DFT results

- clean W(110), C atom (bonded to 2 N, and to 3 W of the surface) of intact adsorbed 1,3-dimethylimidazol-2-ylidene, adsorbate coverage of 0.88 per nm²: PBEsol ΔSCF on r2SCAN+rVV10 geometries (remark: not checked against measurements) core-level C 1s binding-energy shift (relative to C bonded to 2 N in gaseous IMe, after adding the adsorbate-free surface's work function) -0.12 eV
- isolated neutral He–O diatomic system, lowest-energy state found, with respect to the isolated atoms: scalar-relativistic Hartree-Fock (remark: not checked against measurements) interatomic potential energy U(r) at r = 0.05 Å 3434.1 eV, interatomic potential energy U(r) at r = 0.07 Å 2217.4 eV, interatomic potential energy U(r) at r = 0.1 Å 1353.7 eV, interatomic potential energy U(r) at r = 0.125 Å 972.9 eV, interatomic potential energy U(r) at r = 0.15 Å 728.9 eV, interatomic potential energy U(r) at r = 0.2 Å 438.3 eV
- a-Ta₂O₅ (4.7 OH/nm²), reaction AcOH* → AcOH at a full inhibitor layer of acetic acid (bound by AcOH + OH* → C2H3O2* + H2O; 3.9 per nm²), slab cell with a surface area of 1.27 nm²: transition-state theory on HSE06-D3(BJ)//r2SCAN+rVV10 (remark: r2SCAN+rVV10 missed its lab check on layers' densities and losses; an unconfirmed saddle; one patch of a glass that a learned potential made; the saddle may be that of another motion; the slab has a lower form; with estimated vibrations) forward Arrhenius activation energy at 250 °C 0.98 eV, log10 k_fwd (k_fwd in s⁻¹) at 250 °C 4.0, log10 of the reverse rate constant in s⁻¹ at 250 °C 5.7
- wz-GaN:Zn,Hf with 12.5% Zn and 12.5% Hf as percentages of all cation sites, no applied stress, one SQS realization with cell contents Ga₃₆Zn₆Hf₆N₄₈: r2SCAN+rVV10 mean basal-plane Born effective charge of Ga (⊥ c) 2.69 e, mean Born effective charge of gallium parallel to the c axis 2.82 e, mean basal-plane Born effective charge of Hf (⊥ c) 3.51 e, mean Born effective charge of hafnium parallel to the c axis 4.11 e, mean basal-plane Born effective charge of Zn (⊥ c) 1.92 e, mean Born effective charge of zinc parallel to the c axis 2.04 e
- an adlayer of CH3C on N/Ti-terminated TiN(100), 1.07 nm² cell: rev-vdW-DF2 Φ(θ = 11.2 nm⁻²) 3.24 eV, average Bader charge per adsorbate at a coverage of 11.2 nm⁻² -0.19 e
- amorphous GaZnO_x (Ga/Zn = 1/2), O atom (bonded to 2 Ga and 1 Zn; 3.09 Å from the defect) at an O vacancy (charge +2; the missing O was bonded to 1 Ga and 2 Zn; nearest metals Zn at 2.5 Å, Zn at 2.5 Å, Ga at 2.9 Å, Ga at 3.1 Å and Ga at 3.4 Å): LAK on r2SCAN geometries (remark: such values missed their lab check; a learned potential made the glass; includes a lasting rearrangement of the glass; the sign means little, as η is near 1) oxygen-17 quadrupolar coupling C_Q -4.07 MHz
- Ni₂Si (Pnma), chlorine substitutional on nickel, Ni (4c), 1NN: Si, 2.32 Å: RPBE (remark: not checked against measurements) E_f − E_f,min for Cl sites, Ni-rich limit bounded by zero native defect formation energy 2.40 eV, E_f − E_f,min for Cl sites, Si-rich limit bounded by zero native defect formation energy 0.00 eV, defect formation energy relative to the lowest-energy Cl site, with chemical potentials halfway between their extremes 0.87 eV
- alpha-Al₂O₃, complex formed by hydrogen at an interstitial site and hydrogen at an interstitial site, lowest-energy configuration for each charge state: DFT-HSE06 (remark: not checked against measurements) shift of the defect formation energy on -1.5% hydrostatic volume change, q = +2, Fermi level pinned at the valence band maximum 198 meV, shift of the defect formation energy on +1.5% hydrostatic volume change, q = +2, Fermi level pinned at the valence band maximum -199 meV, formation enthalpy change of the defect in charge state +2 with -2% equibiaxial strain in the (001) plane, Fermi energy at the valence-band edge 379 meV, formation enthalpy change of the defect in charge state +2 with +2% equibiaxial strain in the (001) plane, Fermi energy at the valence-band edge 56 meV, ΔE_form (-1% strain, uniaxial stress ∥ [100], q = +2, EF at VBM, most stable orientation) 60 meV, ΔE_form (+1% strain, uniaxial stress ∥ [100], q = +2, EF at VBM, most stable orientation) -6 meV
- CF₂Br⁻ + H dissociation channel of electron attachment to an isolated CHF₂Br molecule: ωB97M-V//ωB97X-D3(BJ) (remark: not checked against measurements) thermochemical threshold at 0 K 1.94 eV
- near-interfacial V_O in an amorphous Al₂O₃/InGaZn₄O₇ bilayer, both layers amorphous, 3-coordinated site (all In) in amorphous InGaZn₄O₇, 2.6 Å away from interface 2: DFT-HSE06 (remark: one site in one model; not converged with the cell's size; a lower structure may be missing; this method missed its lab check) disproportionation energy U_eff for 2 D^q → D^(q+1) + D^(q−1), q = +1 -0.02 eV
- additional cobalt atom in the amorphous Al₂O₃ matrix, in charge state +2, EF = (E_VBM + E_CBM)/2, averaged over the most favourable site per cell: DFT-r2SCAN (remark: not checked against measurements; a learned potential made the glass) insertion energy relative to bulk Co 1.25 eV, E_sol vs. isolated Co atom -3.37 eV
- gas-phase reaction ZnCpMe → ZnMe + Cp: ωB97M-V//PBE0-D3(BJ) (remark: not checked against measurements; unsure, as CCSD(T) disagrees) bond strength as the dissociation enthalpy at T = 298 K 303.6 kJ mol⁻¹, Gibbs energy change on reaction at 298 K and 1 bar 248 kJ mol⁻¹, Gibbs energy change on reaction at 500 K and 1 bar 209 kJ mol⁻¹, Gibbs energy change on reaction at 700 K and 1 bar 170 kJ mol⁻¹